Computed values

Cd₃Hg₂S₄Te (Imm2), under biaxial strain of +3% in the (100) plane, other dimensions fixed by DFT (PBEsol) => lowest optical phonon at the zone centre (negative if imaginary) 20.68 cm⁻¹
SrCrO₄ (I4₁/amd) by DFT (PBEsol) => lowest optical phonon at the zone centre (negative if imaginary) 62.37 cm⁻¹, mean electronic relative permittivity 3.397, mean lattice thermal conductivity at 300 K 4.211 W/(m K), lattice thermal conductivity across the c axis at 300 K 3.306 W/(m K), lattice thermal conductivity along the c axis at 300 K 6.021 W/(m K), mean lattice thermal conductivity at 300 K with a single isotope of each element 4.218 W/(m K)
WMoNiAl (F4̄3m) by HISS => lowest optical phonon at the zone centre (negative if imaginary) 167.5 cm⁻¹
RbKCl₂ (R3̄m) by DFT (PBEsol) => lowest optical phonon at the zone centre (negative if imaginary) 80.25 cm⁻¹
Be₂ZnCdTe₄ (Pm) by DFT (PBEsol) => lowest optical phonon at the zone centre (negative if imaginary) 40.33 cm⁻¹, mean electronic relative permittivity 8.309, long-wavelength refractive index (mean over directions) 2.883
GaAlN₂ (R3̄m), external pressure of 6 GPa by PET-OMAD-S (machine-learned potential) => lowest optical phonon at the zone centre (negative if imaginary) 143.7 cm⁻¹, mean lattice thermal conductivity at 300 K 16.14 W/(m K), lattice thermal conductivity across the c axis at 300 K 17.75 W/(m K), lattice thermal conductivity along the c axis at 300 K 12.94 W/(m K), mean lattice thermal conductivity at 300 K with a single isotope of each element 16.24 W/(m K)
CsAcSe2 (P63/mmc), -0.8% biaxial strain in the (11-20) plane by DFT (PBEsol) => lowest optical phonon at the zone centre (negative if imaginary) 26.78 cm⁻¹, mean electronic relative permittivity 5.145, long-wavelength refractive index (mean over directions) 2.268
Ag₂AsS₃ (Imm2), -3% biaxial strain parallel to (100) by HSE06 hybrid DFT (remark: doubtful: it relaxed to a cell whose proportions differ from the given one's by over 8%) => lowest optical phonon at the zone centre (negative if imaginary) 40.12 cm⁻¹